formula; system; theory; remark; V(r = 2.2 Å) [eV]; V(r = 2.4 Å) [eV]
isolated neutral Ge–La atom pair; lowest-energy electronic solution found, vs. two non-interacting atoms; scalar-relativistic PBE0; not checked against measurements; -1.796; -2.572